| Crystal | Space group | Functional | Result |
|---|---|---|---|
| orthorhombic Ga2P6Sr5 | Pbam, orthorhombic | r2SCAN+rVV10 | minimum P–P interatomic distance 2.25 angstrom; nearest-neighbour Ga–P distance 2.37 angstrom; nearest-neighbour Sr–P distance 3.02 angstrom |
| monoclinic Ni2Sc3Si4 | C2/m, monoclinic | DFT-r2SCAN | 3d-projected electron count per Sc site in the occupied bands 2.0; barycentre of the filled part of the Sc 3d band referenced to the Fermi energy -2.21 eV; 3d-projected electron count per Ni site in the occupied bands 8.9; barycentre of the filled part of the Ni 3d band referenced to the Fermi energy -2.48 eV; 3p-projected electron count per Si site in the occupied bands 3.1; barycentre of the filled part of the Si 3p band referenced to the Fermi energy -3.51 eV |
| tetragonal Al5RhSr | P4/mmm, tetragonal | DFT-r2SCAN | spectral width of the indefinite-permittivity range 0.00 eV; interband ε_2 averaged over 800–2500 nm 29 |
| tetragonal Eu2LaNSn | P4/mmm, tetragonal | r2SCAN+rVV10 | calculated band gap with SOC 0.00 eV |
| BaCaMg2Ni | P4/mmm | DFT-r2SCAN | C11 65.2 GPa; C12 9.2 GPa; C13 16.2 GPa; C33 61.6 GPa; C44 16.0 GPa; C66 12.8 GPa |
| orthorhombic AlCrMgS4 | Imma, orthorhombic | DFT-r2SCAN | C11 156 GPa; C12 45.0 GPa; C13 66.7 GPa; C22 166 GPa; C23 67.7 GPa; C33 138 GPa |
| tetragonal BCCoHf | P4/nmm, tetragonal | DFT-r2SCAN | electric field gradient V_zz at C -1.10 ×10²¹ V/m²; η_Q(C) 0.00 |
| Cs2OsS4 | P21/m | r2SCAN+rVV10 | ΔH_f -0.80 eV per atom |
| trigonal Ag2BaC2O6 | P-3, trigonal | r2SCAN+rVV10 | splitting of the top two valence bands 0.00 eV |
| YCu4Co3O12 | Im-3 | r2SCAN+U | elastic shear modulus 90.0 GPa; Young's modulus 236 GPa; Poisson's ratio ν 0.31; crystal density 6.22 g/cm3; bulk modulus B 210 GPa; universal anisotropy index A^U 0.10 |
| tetragonal FePt3Sc2Si4 | P-4m2, tetragonal | DFT-r2SCAN | 3p-projected electron count per Si site in the occupied bands 3.0; barycentre of the filled part of the Si 3p band referenced to the Fermi energy -4.35 eV |
| tetragonal AgCa2Pd3Sb4 | P-4m2, tetragonal | DFT-r2SCAN | bare Drude plasma energy 3.88 eV; smallest principal Drude plasma energy ħω_p 3.25 eV; energy of the lowest plasmon mode 2.23 eV; extent of the optically clear region above the plasmon energy 0.00 eV; Q_LSP (−ε′/ε″) at 633 nm 0.64; solar absorptance at zero transmittance 42 % |
| orthorhombic FeLa2MnSi4 | Amm2, orthorhombic | DFT-r2SCAN | nearest-neighbour Fe–Si distance 2.40 angstrom; minimum Si–Si interatomic distance 2.40 angstrom; nearest-neighbour Mn–Si distance 2.41 angstrom; nearest-neighbour La–Si distance 3.19 angstrom |
| CrB-type BTa | - | DFT-r2SCAN | 450 nm reflectance 45 %; 550 nm reflectance 54 %; 633 nm reflectance 56 %; 650 nm reflectance 56 % |
| monoclinic Bi2In2PtSe2 | C2/m, monoclinic | r2SCAN+rVV10 | C44 20.8 GPa; C55 29.7 GPa; C66 14.7 GPa; C15 18.4 GPa; C25 -2.5 GPa; C35 15.8 GPa |
| tetragonal InLa2Pd4Sb3 | P-4m2, tetragonal | DFT-r2SCAN | bare Drude plasma energy 3.99 eV; smallest principal Drude plasma energy ħω_p 3.31 eV; energy of the lowest plasmon mode 12.39 eV; solar absorptance at zero transmittance 47 %; T_lum (film thickness 10 nm) 33 %; spectral width of the indefinite-permittivity range 0.00 eV |
| ScAsO4 | Cmcm | DFT-r2SCAN | electron effective mass along the a axis 0.62 m_e; conduction-band effective mass along c 1.0 m_e; electron effective mass m_e* along the b direction 1.1 m_e |
| Na3Ce2(CO3)4F | P63/mmc | r2SCAN+U | calculated smallest direct gap 1.94 eV |
| tetragonal AgBa2Ga3Pt4 | P-4m2, tetragonal | DFT-r2SCAN | 5d-projected local density of states at the Fermi level per eV per barium atom 0.37; 5d-projected local density of states at the Fermi level per eV per platinum atom 0.28; 4d-projected local density of states at the Fermi level per eV per silver atom 0.051; 4s-projected local density of states at the Fermi level per eV per gallium atom 0.085; 4p-projected local density of states at the Fermi level per eV per gallium atom 0.49 |
| monoclinic O6TiV2 | C2/m, monoclinic | r2SCAN+U | bulk modulus B_0 130 GPa |
| triclinic CuF6Mo | P-1, triclinic | r2SCAN+U | volume per atom 12.9 Å^3/atom |
| orthorhombic Co6Cr5Ru | Cmmm, orthorhombic | DFT-r2SCAN | volume per atom 11.7 Å^3/atom |
| trigonal O12Rb2TeW3 | P31c, trigonal | DFT-r2SCAN | splitting of the top two valence bands 0.00 eV |
| tetragonal Pd5VZn4 | P4/mmm, tetragonal | DFT-r2SCAN | ρλ product along the least favorable axis 23.6 ×10⁻¹⁶ Ω m² |
| Zr2BiAs | R-3m | DFT-r2SCAN | Fermi-level DOS including spin-orbit effects 0.40 per eV per atom |
| orthorhombic AuCs2F | Pnma, orthorhombic | r2SCAN+rVV10 | ΔH_f -1.56 eV per atom |
| orthorhombic Pd3TiZr2 | Cmmm, orthorhombic | DFT-r2SCAN | electric field gradient V_zz at Zr -1.63 ×10²¹ V/m²; η_Q(Zr) 0.39; Zr quadrupolar coupling magnitude 6.92 MHz; highest NQR transition frequency for Zr 2.02 MHz; electric field gradient V_zz at Ti 2.01 ×10²¹ V/m²; η_Q(Ti) 0.06 |
| hexagonal Cu3InMg2 | P63/mmc, hexagonal | DFT-r2SCAN | unscreened plasma frequency 5.32 eV; v_F,rms 8.58 ×10⁵ m/s; electrical resistivity times electron MFP 15.8 ×10⁻¹⁶ Ω m²; min. plasma freq. 5.02 eV; largest principal plasma frequency 5.88 eV; ρλ along the most favorable axis 12.6 ×10⁻¹⁶ Ω m² |
| trigonal Se2Sn3Te | P-3m1, trigonal | r2SCAN+rVV10 | C11 94.3 GPa; C12 25.1 GPa; C13 39.8 GPa; C33 76.5 GPa; C44 51.1 GPa; C14 22.2 GPa |
| hexagonal Al2AuPtZr2 | P-6m2, hexagonal | DFT-r2SCAN | Fermi-level DOS including spin-orbit effects 0.48 per eV per atom |
| monoclinic Br6Mn2Rb | C2/m, monoclinic | r2SCAN+U+rVV10 | convex hull distance ΔE_hull 91 meV atom⁻¹; crystal density 3.64 g/cm3 |
| orthorhombic Bi2GePd8 | Immm, orthorhombic | DFT-r2SCAN | Fermi-level density of states 0.40 per eV per atom |